DFT results

compound & symmetry & method & remark & E_mix (ref. Sc2PdZn and Mg2PdZn, both Fm-3m) [meV per atom] \\
\hline
orthorhombic Zn3Pd3ScMg5 & #44 & HSE & doubtful: it includes the strain energy of another functional's geometry & 9.714 \\